[DFT-HSE06] C (#227), Mg_C–Al_C, charge 0, spin 1/2, about Cs symmetry, nucleus: Al with 6 C at 1.88 to 2.26 Å and 1 Mg at 2.16 Å, part of the defect, 1.93 Å from the atom with the most spin: ²⁷Al quadrupolar coupling constant = -8.30 MHz, EFG asymmetry parameter η = 0.44, local spin population from Voronoi analysis = 0.036 electrons, s-projected spin magnetization within the atom's PAW sphere = -0.007 electrons, atomic p spin population ρp (PAW sphere) = 0.012 electrons, Nd↑ − Nd↓ in the atom's PAW sphere = 0.036 electrons
[DFT-HSE06] θ-Al₂O₃, Hᵢ–V_O, charge 0, spin 1/2, on the O site with 3 Al at a mean 1.79 Å, about Cs symmetry, nucleus: Al with 1 H at 1.72 Å and 5 O at 1.85 to 2.01 Å, 3.37 Å from the atom with the most spin (remark: this charge is never the stable one; the sign means little, as η is near 1): ²⁷Al quadrupolar coupling constant = 4.68 MHz, EFG asymmetry parameter η = 0.96
[DFT-HSE06] wurtzite AlN (P63mc), B on Al's site next to Si on Al's site, charge 0, spin 1/2, about C1 symmetry, nucleus: Al with 4 N at 1.88 to 1.95 Å, 3.21 Å from the atom with the most spin: ²⁷Al quadrupolar coupling constant = -4.27 MHz, EFG asymmetry parameter η = 0.85, local spin population from Voronoi analysis = 0.022 electrons, s-projected spin magnetization within the atom's PAW sphere = 0.009 electrons, atomic p spin population ρp (PAW sphere) = 0.007 electrons, Nd↑ − Nd↓ in the atom's PAW sphere = 0.001 electrons
[DD-PBE0 on HSE06 geometries] diamond cubic Si (Fd-3m), Al on Si's site next to Au on Si's site, charge 0, spin 1, about C3v symmetry, nucleus: Al with 3 Si at 2.43 Å and 1 Au at 2.56 Å, part of the defect, 2.56 Å from the atom with the most spin (remark: the ground state is unsure): ²⁷Al quadrupolar coupling constant = 16.7 MHz, local spin population from Voronoi analysis = 0.030 electrons